Calculated properties

formula & space group & system & theory & remark & result \\
\hline
TlCsCl$_2$ & P-3m1, #164 & - & GW (G0W0@PBE) & - & calculated band gap 5.60 eV \\
V2H & C222 & -0.8% biaxial strain in the (100) plane & PET-MAD-S 1.6 (machine-learned potential) & - & mean atomic volume 9.7 Å³ per atom \\
copper gallium oxide (CuGaO$_2$) & P3m1, #156 & - & PBE+U & - & density of states N(E) averaged over approximately E$_F$ ± 0.2 eV 0.230 states/eV per atom; average electron speed at the Fermi level 1.729 10⁵ m/s; spin polarisation of the electronic states near the Fermi level -48.09 %; maximum spin magnetic moment on a single atom 0.081 μB \\
Ga2PSb & P-4m2 & +2% biaxial strain in the (001) plane & PBE+D3(BJ) & - & strain energy per atom 6.078 meV per atom; mean in-plane normal stress in the tension-positive convention 1.947 GPa \\
P$_2$Te$_2$S & - & two-dimensional crystal & HSE06 & - & VBM depth below vacuum 4.76 eV \\
Al$_2$BN$_3$ & P3m1, #156 & under an applied pressure of 4 GPa & PBEsol & doubtful & conduction-band effective mass 0.56 m_e \\
SnSrHf2O6 & Amm2 & - & HSE06@PBE & - & calculated minimum direct band gap 4.539 eV \\
gallium nitride (GaN) & P-6m2, #187 & - & optB88-vdW & - & lowest optical phonon frequency at Γ (imaginary shown as negative) -83.28 cm-1 \\